First-principles data

CuIn₅Zr (space group No. 123) | PET-MAD-S 1.6 (machine-learned potential) | K0 69 GPa